| formula | space group | system | theory | DOS within ~0.2 eV of E_F [states/eV per atom] | Fermi-surface average of v_F [10⁵ m/s] |
|---|---|---|---|---|---|
| molybdenum monocarbide | P63/mmc, No. 194 | at 10 GPa | r2SCAN | 0.359 | 3.714 |
| Au | Fm-3m | - | PBEsol | 0.283 | 13.38 |